Relaxed structures from a DFT study of Pd on Ge's site at the 90° Shockley partial in Ge (Fd-3m)

They can include metastable forms and reference structures, such as a clean host or a free molecule. Learned potentials proposed many of the starting structures, and made any amorphous part.

The defect in the dipole's cell (Ge575Pd), relaxed in r2SCAN:
576
Lattice="19.6782 -19.7375 0.0104 21.9969 19.7375 -0.0297 0 0 16.0607" pbc="T T T"
Ge 20.503 -16.853 0.026
Ge 22.786 -16.015 0.019
Ge 15.726 -13.575 0.021
Ge 22.697 -13.555 0.011
Ge 18.046 -12.742 0.019
Ge 24.977 -12.686 0.005
Ge 11.009 -10.303 0.02
Ge 18.018 -10.273 0.012
Ge 24.952 -10.241 -0.002
Ge 20.341 -9.451 0.006
Ge 20.374 -6.987 0.004
Ge 15.732 -6.159 0.002
Ge 22.7 -6.162 -0.004
Ge 29.594 -6.164 -0.007
Ge 8.612 -6.146 0.013
Ge 36.295 -3.769 0.006
Ge 8.528 -3.668 0.002
Ge 15.835 -3.688 0
Ge 22.811 -3.7 -0.006
Ge 3.826 -2.878 0.028
Ge 18.208 -2.877 -0.004
Ge 18.528 -0.424 0.004
Ge 38.244 -0.439 0.019
Ge 35.879 0.346 0.029
Ge 1.126 0.417 0.048
Ge 35.501 2.81 0.024
Ge 7.673 2.919 -0.003
Ge 21.156 2.871 -0.005
Ge 14.358 3.023 0.013
Ge 30.633 3.557 0.04
Ge 23.504 3.699 -0.006
Ge 37.81 3.694 0.007
Ge 16.66 3.77 -0.002
Ge 30.661 6.07 0.017
Ge 16.719 6.208 0.001
Ge 23.611 6.161 -0.005
Ge 33.003 6.926 -0.001
Ge 19.026 7.01 -0.006
Ge 25.954 6.969 -0.002
Ge 25.983 9.439 -0.002
Ge 19.045 9.457 0
Ge 14.451 10.27 0.016
Ge 21.349 10.283 -0.006
Ge 28.317 10.252 0.011
Ge 14.419 12.708 0.048
Ge 21.312 12.741 -0.004
Ge 28.291 12.733 -0.001
Ge 16.705 13.53 -0.001
Ge 23.617 13.563 -0.006
Ge 23.519 16.024 -0.003
Ge 18.875 16.839 0.007
Ge 31.911 -2.774 0.051
Ge 3.493 -0.414 0.092
Ge 7.95 0.45 0.076
Ge 13.925 0.645 0.271
Pd 32.704 -0.503 0.624
Ge 11.605 0.652 1.304
Ge 11.042 3.005 1.84
Ge 12.198 -6.084 1.945
Ge 12.233 -3.578 1.876
Ge 28.971 -0.488 1.924
Ge 24.365 0.402 1.92
Ge 8.717 7.075 1.933
Ge 17.041 -16.853 2.035
Ge 19.336 -16.014 2.033
Ge 19.234 -13.557 2.023
Ge 26.125 -13.522 1.997
Ge 14.513 -12.789 2.029
Ge 21.537 -12.73 2.016
Ge 14.506 -10.294 2.016
Ge 21.504 -10.272 2.01
Ge 28.378 -10.238 1.974
Ge 16.844 -9.46 2.022
Ge 30.69 -9.478 1.991
Ge 9.84 -9.442 2.029
Ge 23.807 -9.437 2.007
Ge 30.683 -7.053 1.992
Ge 16.877 -6.98 2.021
Ge 23.838 -6.985 2.002
Ge 9.844 -6.93 2.015
Ge 19.223 -6.167 2.014
Ge 26.15 -6.168 1.99
Ge 5.032 -3.69 2.04
Ge 19.331 -3.699 2.015
Ge 26.249 -3.717 1.986
Ge 21.682 -2.873 1.998
Ge 28.569 -2.925 2.008
Ge 7.354 -2.827 2.047
Ge 14.678 -2.815 1.985
Ge 34.728 -0.588 2.025
Ge 21.984 -0.419 1.98
Ge 17.493 0.426 2.031
Ge 39.356 0.42 2.007
Ge 4.264 2.889 2.02
Ge 17.719 2.884 2.009
Ge 24.667 2.856 1.985
Ge 34.2 3.549 2.022
Ge 27.063 3.634 1.98
Ge 20.042 3.707 2.003
Ge 6.509 3.772 1.981
Ge 13.271 3.902 1.993
Ge 27.133 6.117 1.991
Ge 34.171 6.063 2.01
Ge 20.145 6.164 2.001
Ge 13.297 6.308 2.004
Ge 29.496 6.907 2.036
Ge 15.605 7.044 2.007
Ge 22.466 6.994 2
Ge 29.511 9.416 2.015
Ge 15.606 9.474 2.016
Ge 22.498 9.456 2.003
Ge 17.901 10.286 2.006
Ge 24.821 10.278 2.002
Ge 17.86 12.73 2.009
Ge 24.794 12.745 2.004
Ge 20.148 13.558 2.006
Ge 27.115 13.577 2.006
Ge 20.046 16.008 2.005
Ge 22.325 16.848 2.001
Ge 22.009 19.311 2.012
Ge 32.944 -6.193 2.058
Ge 32.913 -3.73 2.092
Ge 35.214 -2.979 2.055
Ge 15.178 -0.383 2.081
Ge 4.668 0.436 2.097
Ge 31.785 2.712 2.081
Ge 7.083 -0.355 2.201
Ge 31.332 0.242 2.454
Ge 11.74 -0.355 3.608
Ge 11.13 -2.765 3.911
Ge 25.409 -0.432 3.949
Ge 27.75 0.358 3.885
Ge 9.886 3.858 3.861
Ge 9.872 6.283 3.917
Ge 20.51 -16.85 4.041
Ge 22.79 -16.009 4.037
Ge 15.739 -13.571 4.032
Ge 22.69 -13.558 4.025
Ge 18.056 -12.741 4.03
Ge 24.978 -12.726 4.016
Ge 11.007 -10.303 4.034
Ge 18.027 -10.276 4.024
Ge 24.94 -10.281 4.011
Ge 20.348 -9.454 4.018
Ge 27.232 -9.461 3.991
Ge 13.336 -9.429 4.014
Ge 20.382 -6.992 4.014
Ge 27.237 -7.034 3.999
Ge 13.351 -6.923 3.988
Ge 29.547 -6.3 4.003
Ge 22.703 -6.162 4.008
Ge 8.682 -6.058 4.034
Ge 15.714 -6.129 4.026
Ge 29.577 -3.895 4.009
Ge 22.811 -3.704 3.999
Ge 15.789 -3.646 4.032
Ge 8.669 -3.535 4.027
Ge 3.798 -2.888 4.037
Ge 18.185 -2.861 4.023
Ge 25.137 -2.883 3.988
Ge 3.471 -0.423 4.045
Ge 38.237 -0.433 3.996
Ge 1.141 0.424 4.026
Ge 20.879 0.417 4.018
Ge 35.864 0.393 3.958
Ge 28.188 2.795 4.018
Ge 35.51 2.849 4.017
Ge 14.293 2.911 3.976
Ge 21.167 2.872 4.005
Ge 7.62 3.019 4.016
Ge 16.605 3.716 4.011
Ge 23.517 3.697 3.991
Ge 37.827 3.701 4.01
Ge 16.697 6.171 4.011
Ge 23.622 6.164 3.999
Ge 33.002 6.924 4.021
Ge 19.007 6.987 4.007
Ge 25.969 6.975 3.994
Ge 12.159 7.08 4.007
Ge 19.035 9.438 4.008
Ge 12.15 9.501 4.01
Ge 26.002 9.455 4.002
Ge 14.454 10.28 4.018
Ge 21.339 10.271 4.011
Ge 28.341 10.289 4.012
Ge 14.431 12.713 4.036
Ge 21.304 12.728 4.012
Ge 28.338 12.788 4.007
Ge 16.72 13.522 4.032
Ge 23.606 13.554 4.009
Ge 23.5 16.012 4.008
Ge 18.9 16.846 4.016
Ge 36.333 -3.78 4.06
Ge 18.504 -0.407 4.077
Ge 14.035 0.448 4.06
Ge 30.638 3.525 4.121
Ge 30.658 6.05 4.066
Ge 31.801 -2.986 4.174
Ge 8.047 0.63 4.304
Ge 31.259 -0.648 4.791
Ge 10.358 0.641 5.344
Ge 28.926 -0.644 5.758
Ge 10.921 2.984 5.869
Ge 19.227 -13.564 6.042
Ge 26.122 -13.51 6.038
Ge 14.557 -12.738 6.038
Ge 21.531 -12.739 6.036
Ge 14.529 -10.26 6.02
Ge 21.494 -10.282 6.03
Ge 28.384 -10.256 5.994
Ge 23.797 -9.455 6.018
Ge 30.684 -9.458 6.028
Ge 9.837 -9.446 6.042
Ge 16.862 -9.444 6.028
Ge 16.892 -6.974 6.022
Ge 23.817 -7.008 6.017
Ge 30.681 -7.037 6.033
Ge 9.842 -6.939 6.038
Ge 19.235 -6.164 6.02
Ge 26.122 -6.203 6.007
Ge 12.191 -6.091 6.012
Ge 26.184 -3.767 6.006
Ge 5.015 -3.712 6.034
Ge 19.345 -3.702 6.015
Ge 12.22 -3.587 5.986
Ge 28.486 -3.022 5.989
Ge 21.694 -2.871 6.008
Ge 35.181 -2.92 6.044
Ge 7.316 -2.823 6.024
Ge 22.001 -0.42 6.01
Ge 34.937 -0.448 6.021
Ge 24.343 0.418 5.974
Ge 39.384 0.417 5.997
Ge 4.268 2.899 6.035
Ge 17.704 2.878 6.021
Ge 24.643 2.872 6.005
Ge 13.232 3.747 5.993
Ge 20.037 3.699 6.01
Ge 27.018 3.676 5.999
Ge 34.322 3.674 6.049
Ge 6.518 3.793 6.045
Ge 27.114 6.147 6.01
Ge 34.234 6.147 6.027
Ge 13.266 6.193 5.998
Ge 20.142 6.161 6.013
Ge 29.471 6.946 6.039
Ge 8.731 7.049 5.953
Ge 15.57 7.003 6.014
Ge 22.468 6.983 6.009
Ge 15.587 9.447 6.023
Ge 22.498 9.445 6.014
Ge 29.501 9.44 6.023
Ge 17.895 10.247 6.019
Ge 24.821 10.264 6.012
Ge 17.869 12.687 6.022
Ge 24.788 12.731 6.013
Ge 20.148 13.554 6.02
Ge 27.107 13.558 6.014
Ge 20.059 16.012 6.023
Ge 22.34 16.85 6.021
Ge 22.058 19.32 6.015
Ge 17.027 -16.859 6.054
Ge 19.327 -16.024 6.05
Ge 32.98 -6.261 6.073
Ge 32.962 -3.841 6.122
Ge 14.633 -2.813 6.065
Ge 6.801 -0.384 6.133
Ge 4.496 0.431 6.078
Ge 17.322 0.433 6.087
Ge 32.004 2.793 6.14
Ge 14.896 -0.344 6.199
Ge 32.66 0.393 6.461
Ge 10.226 -0.388 7.624
Ge 27.914 0.346 7.825
Ge 10.85 -2.802 7.919
Ge 25.503 -0.431 7.94
Ge 9.888 3.842 7.911
Ge 22.695 -13.558 8.044
Ge 24.974 -12.692 8.037
Ge 18.022 -10.268 8.043
Ge 24.947 -10.25 8.03
Ge 13.345 -9.454 8.029
Ge 20.343 -9.448 8.037
Ge 27.248 -9.432 8.002
Ge 13.378 -6.965 8.003
Ge 20.373 -6.986 8.034
Ge 27.268 -6.993 8.014
Ge 15.732 -6.157 8.032
Ge 22.697 -6.162 8.026
Ge 29.576 -6.192 8.034
Ge 8.611 -6.145 8.044
Ge 36.328 -3.797 8.024
Ge 8.526 -3.668 8.033
Ge 15.835 -3.687 8.029
Ge 22.802 -3.7 8.023
Ge 29.611 -3.747 8.036
Ge 18.208 -2.876 8.024
Ge 25.133 -2.877 8.008
Ge 18.528 -0.423 8.028
Ge 38.349 -0.436 8.025
Ge 20.866 0.419 8
Ge 36.046 0.379 8.003
Ge 28.204 2.81 7.975
Ge 7.671 2.917 8.028
Ge 21.154 2.872 8.02
Ge 14.358 3.023 8.041
Ge 23.502 3.699 8.014
Ge 37.83 3.708 8.044
Ge 16.659 3.774 8.025
Ge 30.65 6.086 8.039
Ge 16.717 6.213 8.026
Ge 23.61 6.161 8.021
Ge 9.864 6.263 7.961
Ge 32.998 6.935 8.029
Ge 12.163 7.037 8.002
Ge 19.027 7.006 8.024
Ge 25.953 6.97 8.021
Ge 25.982 9.44 8.025
Ge 12.158 9.457 8.006
Ge 19.046 9.453 8.03
Ge 14.458 10.253 8.041
Ge 21.35 10.28 8.023
Ge 28.317 10.25 8.037
Ge 21.314 12.737 8.027
Ge 28.29 12.733 8.028
Ge 16.722 13.506 8.02
Ge 23.62 13.561 8.025
Ge 23.523 16.022 8.029
Ge 18.898 16.833 8.03
Ge 20.507 -16.855 8.06
Ge 22.787 -16.017 8.052
Ge 15.737 -13.564 8.053
Ge 18.054 -12.735 8.051
Ge 11.008 -10.297 8.052
Ge 3.829 -2.88 8.06
Ge 3.5 -0.415 8.129
Ge 1.139 0.416 8.092
Ge 7.945 0.448 8.108
Ge 35.529 2.819 8.058
Ge 30.617 3.586 8.058
Ge 14.436 12.682 8.07
Ge 31.923 -2.986 8.157
Ge 13.927 0.644 8.301
Ge 32.5 -0.652 8.707
Ge 11.606 0.651 9.334
Ge 34.784 -0.639 9.815
Ge 12.234 -3.577 9.907
Ge 28.773 -0.45 9.948
Ge 11.043 3.004 9.87
Ge 26.122 -13.528 10.029
Ge 21.535 -12.732 10.049
Ge 14.5 -10.3 10.046
Ge 21.5 -10.275 10.041
Ge 28.374 -10.251 10.005
Ge 30.687 -9.498 10.021
Ge 23.803 -9.44 10.038
Ge 30.68 -7.082 10.024
Ge 23.83 -6.988 10.033
Ge 9.843 -6.929 10.047
Ge 19.218 -6.169 10.044
Ge 26.139 -6.17 10.021
Ge 12.198 -6.083 9.977
Ge 19.325 -3.701 10.044
Ge 26.229 -3.717 10.018
Ge 21.672 -2.874 10.028
Ge 28.54 -2.915 10.047
Ge 14.68 -2.814 10.015
Ge 21.96 -0.419 10.009
Ge 24.327 0.409 9.951
Ge 17.72 2.887 10.038
Ge 24.652 2.86 10.013
Ge 34.168 3.524 10.046
Ge 27.044 3.647 10.004
Ge 20.044 3.706 10.034
Ge 6.507 3.767 10.014
Ge 13.272 3.901 10.024
Ge 34.157 6.047 10.033
Ge 27.125 6.127 10.02
Ge 20.146 6.164 10.034
Ge 13.299 6.306 10.035
Ge 15.607 7.04 10.039
Ge 22.468 6.992 10.031
Ge 8.714 7.066 9.964
Ge 29.507 9.421 10.046
Ge 15.61 9.468 10.049
Ge 22.498 9.455 10.035
Ge 17.905 10.281 10.038
Ge 24.821 10.275 10.034
Ge 17.866 12.723 10.041
Ge 24.793 12.743 10.037
Ge 20.152 13.555 10.037
Ge 27.115 13.574 10.038
Ge 20.052 16.005 10.037
Ge 22.33 16.845 10.035
Ge 17.045 -16.858 10.072
Ge 19.338 -16.017 10.068
Ge 19.233 -13.559 10.056
Ge 14.502 -12.798 10.058
Ge 16.839 -9.464 10.052
Ge 9.838 -9.44 10.061
Ge 16.874 -6.983 10.052
Ge 32.969 -6.295 10.111
Ge 5.031 -3.692 10.074
Ge 35.22 -3.03 10.05
Ge 7.353 -2.828 10.08
Ge 15.183 -0.382 10.111
Ge 4.664 0.433 10.138
Ge 17.5 0.428 10.061
Ge 39.364 0.416 10.057
Ge 31.7 2.766 10.133
Ge 4.263 2.885 10.054
Ge 29.488 6.915 10.064
Ge 22.014 19.307 10.057
Ge 32.957 -3.879 10.153
Ge 7.08 -0.356 10.237
Ge 31.062 0.362 10.354
Ge 11.743 -0.355 11.639
Ge 11.131 -2.764 11.942
Ge 35.736 0.337 11.925
Ge 27.645 0.386 11.933
Ge 9.887 3.855 11.892
Ge 9.872 6.279 11.948
Ge 24.974 -12.731 12.046
Ge 24.934 -10.287 12.041
Ge 20.34 -9.462 12.049
Ge 27.226 -9.47 12.019
Ge 13.332 -9.434 12.044
Ge 20.374 -6.999 12.045
Ge 27.226 -7.044 12.026
Ge 13.35 -6.927 12.019
Ge 29.534 -6.316 12.023
Ge 22.693 -6.167 12.039
Ge 29.559 -3.914 12.028
Ge 22.796 -3.709 12.03
Ge 25.115 -2.884 12.019
Ge 25.338 -0.427 11.994
Ge 38.157 -0.444 12.003
Ge 28.151 2.813 12.048
Ge 35.476 2.809 12.031
Ge 14.295 2.912 12.008
Ge 21.167 2.871 12.04
Ge 7.622 3.017 12.047
Ge 16.608 3.716 12.043
Ge 23.517 3.696 12.028
Ge 37.8 3.677 12.036
Ge 16.698 6.171 12.045
Ge 23.623 6.164 12.034
Ge 32.993 6.913 12.049
Ge 19.009 6.987 12.041
Ge 25.969 6.974 12.031
Ge 12.16 7.074 12.039
Ge 19.033 9.44 12.044
Ge 12.152 9.493 12.042
Ge 26.002 9.455 12.036
Ge 21.338 10.271 12.044
Ge 28.341 10.287 12.046
Ge 21.301 12.729 12.048
Ge 28.338 12.786 12.041
Ge 23.605 13.553 12.043
Ge 23.497 16.011 12.045
Ge 18.897 16.846 12.043
Ge 20.508 -16.854 12.076
Ge 22.787 -16.012 12.07
Ge 15.721 -13.592 12.06
Ge 22.687 -13.562 12.057
Ge 18.042 -12.755 12.06
Ge 11.005 -10.311 12.064
Ge 18.018 -10.287 12.054
Ge 8.682 -6.058 12.066
Ge 15.712 -6.131 12.057
Ge 36.333 -3.777 12.082
Ge 15.789 -3.648 12.063
Ge 8.67 -3.535 12.059
Ge 3.796 -2.889 12.073
Ge 18.184 -2.861 12.055
Ge 3.462 -0.424 12.087
Ge 18.505 -0.407 12.112
Ge 1.127 0.419 12.076
Ge 14.039 0.449 12.091
Ge 20.881 0.416 12.06
Ge 30.641 6.068 12.108
Ge 14.463 10.253 12.066
Ge 14.445 12.676 12.095
Ge 16.718 13.522 12.058
Ge 31.792 -3.033 12.153
Ge 30.591 3.559 12.172
Ge 8.051 0.628 12.336
Ge 31.198 -0.681 12.589
Ge 10.362 0.641 13.375
Ge 28.915 -0.649 13.717
Ge 10.923 2.984 13.901
Ge 14.518 -10.279 14.049
Ge 28.383 -10.255 14.023
Ge 23.793 -9.459 14.048
Ge 23.813 -7.011 14.046
Ge 26.117 -6.204 14.033
Ge 12.191 -6.092 14.043
Ge 26.173 -3.769 14.028
Ge 19.342 -3.706 14.049
Ge 12.221 -3.587 14.017
Ge 28.472 -3.022 14.001
Ge 21.691 -2.874 14.044
Ge 34.816 -0.482 14.043
Ge 24.341 0.417 14.043
Ge 39.292 0.4 14.034
Ge 24.641 2.871 14.047
Ge 13.233 3.747 14.025
Ge 20.039 3.699 14.044
Ge 27.015 3.675 14.05
Ge 13.267 6.193 14.031
Ge 20.143 6.161 14.047
Ge 8.731 7.049 13.983
Ge 22.468 6.983 14.043
Ge 22.498 9.446 14.047
Ge 24.821 10.263 14.046
Ge 24.788 12.731 14.046
Ge 27.107 13.557 14.047
Ge 17.006 -16.869 14.081
Ge 19.312 -16.033 14.079
Ge 19.218 -13.572 14.072
Ge 26.122 -13.509 14.068
Ge 14.536 -12.765 14.066
Ge 21.524 -12.745 14.066
Ge 21.489 -10.287 14.06
Ge 16.853 -9.456 14.059
Ge 30.683 -9.46 14.056
Ge 9.838 -9.449 14.072
Ge 16.887 -6.983 14.053
Ge 30.676 -7.037 14.056
Ge 9.844 -6.942 14.069
Ge 32.968 -6.254 14.106
Ge 19.23 -6.169 14.052
Ge 32.926 -3.824 14.147
Ge 5.015 -3.713 14.066
Ge 35.159 -2.932 14.058
Ge 7.316 -2.824 14.055
Ge 14.634 -2.813 14.096
Ge 21.999 -0.423 14.061
Ge 4.5 0.432 14.109
Ge 17.324 0.432 14.122
Ge 4.269 2.9 14.065
Ge 17.706 2.877 14.054
Ge 34.276 3.613 14.071
Ge 6.52 3.793 14.075
Ge 27.114 6.146 14.051
Ge 34.209 6.105 14.053
Ge 29.47 6.948 14.085
Ge 15.572 6.998 14.054
Ge 15.59 9.439 14.071
Ge 29.5 9.44 14.063
Ge 17.891 10.257 14.054
Ge 17.858 12.702 14.061
Ge 20.141 13.56 14.054
Ge 20.045 16.018 14.06
Ge 22.328 16.852 14.055
Ge 22.001 19.317 14.05
Ge 6.803 -0.385 14.165
Ge 14.897 -0.344 14.231
Ge 31.941 2.722 14.161
Ge 32.47 0.244 14.375
Ge 10.228 -0.389 15.653
Ge 10.851 -2.803 15.948
Ge 28.02 0.318 15.869
Ge 9.889 3.845 15.941
Ge 27.256 -9.418 16.03
Ge 13.378 -6.967 16.033
Ge 27.281 -6.972 16.039
Ge 29.645 -3.701 16.035
Ge 25.145 -2.876 16.041
Ge 25.567 -0.436 15.981
Ge 20.865 0.418 16.043
Ge 28.223 2.793 16.013
Ge 9.864 6.267 15.992
Ge 12.162 7.043 16.033
Ge 12.155 9.465 16.039
Ge 13.345 -9.457 16.059
